clean C54-TiSi2(001), Cl atom (bonded to Ti of the surface; one of 2 alike) of reacted SiH2Cl2 (split into SiH2 (on Si and Ti) and 2 × Cl (on Ti)), 0.64 nm⁻² coverage
functional: RPBE ΔSCF on r2SCAN+rVV10 geometries
remark: not checked against measurements; the thin slab distorts; the surface is metastable, as it has a lower form; other products may be lower
ΔBE(Cl 2p3/2) vs. Cl bonded to Si in SiH2Cl2(g) (adsorbate-free surface work function Φ added): -4.70 eV

ZrAl in No. 63, stoichiometric composition
functional: RPBE + transition-state theory with r2SCAN vibrations
remark: the same calculation in r2SCAN missed its lab check on diffusion in compounds; a lower path may exist
activation energy for net-transport (non-tracer) diffusion of Zr along the c axis at 300 °C: 3.70 eV
log₁₀ of the c-axis Zr diffusivity for net mass transport (not the tracer diffusivity) in cm²/s at 100 °C: -51.3
log₁₀ of the c-axis Zr diffusivity for net mass transport (not the tracer diffusivity) in cm²/s at 300 °C: -33.9
log₁₀ of the c-axis Zr diffusivity for net mass transport (not the tracer diffusivity) in cm²/s at 400 °C: -29.0

β-Si3N4(0001) with 6.0 OH and 6.0 NH per nm², MoCl5 adsorbed on a full inhibitor layer of (dimethylamino)trimethylsilane (bound by SiMe3(NMe2) + H* → SiC3H9* + C2H7N; 2.0 per nm²), 1.50 nm² cell
functional: transition-state theory on HSE06-D3(BJ)//r2SCAN+rVV10
remark: not checked against measurements; the slab has a lower form; with estimated vibrations
log10[k_des,mol (s⁻¹)] at 250 °C: 12.3

gaseous InMe2(AsH3), name: (arsine)dimethylindium
functional: binary-encounter-Bethe (BEB) theory on Hartree-Fock orbitals with an ωB97M-V threshold
remark: not checked against measurements
peak value of the total electron ionisation cross-section Q_ion: 15.9 Å²
peak position of the electron-impact ionization cross section: 66 eV

(110)Si/SiO2 structure, Si atom (bonded to 5 O at 1.65 to 1.83 Å; 1.8 Å from the defect's centre; 4.7 Å into the amorphous SiO2 from the interface) at an O dangling bond (backed by one Si) (charge -1; 5.8 Å into the amorphous SiO2 from the interface) in a stack
functional: HSE06 ΔSCF
remark: atoms' shifts narrowly missed their lab check; one small model of the interface; atoms move off their sites; the frozen core made Si's shifts 12% too large in test molecules; includes this model's interface dipole
Si 2p CLS vs. the average BE inside defect-free Si: 2.85 eV

orthorhombic Hf0.5Zr0.5O2 capacitor with W(001) electrodes and 6.0 excess oxygen atoms per nm², O atom (bonded to 1 W at 2.05 Å and 2 Zr at 2.14 to 2.19 Å; 2.6 Å from the defect's centre; 2.0 Å into the orthorhombic Hf0.5Zr0.5O2 from the electrode's outer plane that the polarization points towards) at H on O's site (1.1 Å outside the electrode's outer plane that the polarization points towards) in a stack
functional: LAK ΔSCF on r2SCAN geometries
remark: atoms' shifts narrowly missed their lab check; one small model of the interface; the stack has a lower, rebuilt form; includes a wider rearrangement of the stack; the shift's zero is unsure by a few tenths of an eV
core-level O 1s binding-energy shift (relative to the mean line 3 to 5.5 Å from the metal in the orthorhombic Hf0.5Zr0.5O2 without the defect): -0.29 eV

zinc-blende aluminium antimonide, Si atom occupying a Sb lattice site (SiSb), charge state -1, free-carrier scattering neglected, defect concentration 1 × 10²⁰ cm⁻³
functional: PBEsol (partly with r2SCAN force constants) + T-matrix and Boltzmann transport
remark: the same calculation in r2SCAN missed its lab check on dopants that give free carriers; the defect's scattering is probably a little low
LTC at 300 K with a 20 nm boundary MFP: 4.03 W/m-K
LTC at 300 K with a 100 nm boundary MFP: 8.29 W/m-K
LTC at 300 K with a 1000 nm boundary MFP: 16.2 W/m-K

an isolated pair of neutral H and Y atoms, lowest electronic state found
functional: scalar-relativistic r2SCAN
highest occupied one-electron energy level at an internuclear separation of 0.05 Å: -3.26 eV
highest occupied one-electron energy level at an internuclear separation of 0.07 Å: -3.25 eV
highest occupied one-electron energy level at an internuclear separation of 0.1 Å: -3.22 eV
highest occupied one-electron energy level at an internuclear separation of 0.125 Å: -3.18 eV
highest occupied one-electron energy level at an internuclear separation of 0.15 Å: -3.16 eV
highest occupied one-electron energy level at an internuclear separation of 0.2 Å: -3.15 eV

gas-phase negative-ion formation process BF + e⁻ → F + B⁻
functional: B2GP-PLYP-D3(BJ)//ωB97X-D3(BJ)
remark: not checked against measurements
thermodynamic energy threshold E_thr at 0 K: 7.49 eV

one K atom on free-standing graphene with a single C vacancy
functional: rev-vdW-DF2 on r2SCAN+rVV10 geometries
remark: not checked against measurements
out-of-plane migration barrier through the layer from the landing site: 8.59 eV

a-SiO2 functionalized with OH at 4.1 groups/nm², N atom (in C11H24N3Zr; bonded to H, 2 C and Zr; donating an H bond to O) of reacted ZrCp(NMe2)3 (turned into C11H24N3Zr (with H from the slab, on O)), 0.69 nm⁻² coverage
functional: r2SCAN ΔSCF on r2SCAN+rVV10 geometries
remark: not checked against measurements; one small patch, and a learned potential made the glass; the surface is metastable, as it has a lower form; other products may be lower
N 1s BE shift vs. N bonded to 2 C and Zr in ZrCp(NMe2)3(g): 1.87 eV
initial-state part of the N 1s shift (relative to N bonded to 2 C and Zr in gaseous ZrCp(NMe2)3): 1.77 eV
final-state (screening) part of the N 1s shift (relative to N bonded to 2 C and Zr in gaseous ZrCp(NMe2)3): 0.10 eV

gas-phase dissociation SeEtF⁺ → SeF⁺ + C2H5
functional: ωB97M-V//ωB97X-D3(BJ)
remark: not checked against measurements
dissociation energy at 0 K: 3.65 eV

oxygen-deficient Mg-doped rutile TiO2 (1 Ti-site Mg and 1 O vacancy in 8 f.u.), pseudomorphic (110) film on SnO2, lowest-energy arrangement identified, space group P1, parent rutile axes, a ≤ b
functional: r2SCAN+rVV10
remark: this method missed its lab check; for one orientation of the dopants; the cell is polar, so this may be a frozen ferroelectric's response; r2SCAN+rVV10 missed a lab check of how strain shifts anatase's soft mode; undoped rutile TiO2 comes out much too soft
frequency of the soft mode polarized along a: 186 cm^-1
soft-mode frequency (E ∥ b): 186 cm^-1
soft-mode frequency (E ∥ c): 291 cm^-1
relative contribution of the soft mode to the lattice dielectric constant along a: 0.15
b-axis soft-mode contribution normalized to the b-axis ionic dielectric constant: 0.12
ratio of the soft-mode dielectric strength to the ionic permittivity along c: 0.19

Ru2Al3 in I4/mmm, Os2Al3-type structure, in tension along [100], other stresses relaxed
functional: r²SCAN
lateral strain ε_lat normal to the plane containing the load axis and [010] at 13.8% longitudinal tensile strain: -3.4 %
lateral strain ε_lat normal to the plane containing the load axis and [010] at 15% longitudinal tensile strain: -3.7 %

wurtzite zinc(II) oxide, interstitial N atom (N_i), charge +1, spin 1, about Cs symmetry, nucleus: Zn with 4 O at 1.92 to 2.13 Å, 2.85 Å from the atom with the most spin
functional: HSE
zinc-67 nuclear quadrupole coupling constant (NQCC): 42.5 MHz
EFG asymmetry parameter η: 0.10
Voronoi spin population of the atom: 0.014 electrons
s-projected spin magnetization within the atom's PAW sphere: 0.001 electrons
PAW-sphere p spin population of the atom: 0.004 electrons
N_d↑ − N_d↓ in the atom's PAW sphere: 0.008 electrons

molecule of O2 occupying an interstice in an amorphous oxide of In and Zn in the atomic ratio 1:5, averaged over sites adjacent to voids, E_F at the CBM, relative to O2 gas
functional: HSE06 (relaxed in HSE06)
remark: a learned potential made the glass; not checked against measurements, and a related check on crystals missed; without dispersion; the sites that gave a value needn't be typical
energy required to form the defect in charge state 0: 1.52 eV